Pb3SnSeSTe2 (Pm), Pm order with 40% unlike pairs / PBEsol / atomic volume: 29.6 Å³ per atom